| formula | symmetry | functional | relative total energy (P6422 phase taken as zero) [meV per atom] |
|---|---|---|---|
| rutile TiO2 | P42/mnm | PBEsol | -106.2 |
| CO2 | #180 | r2SCAN | 0.00 |
| rutile-type SiO2 | - | r2SCAN | 130.9 |
| NbSi2 | #225 | MACE-MPA-0 (machine-learned potential) | 909.3 |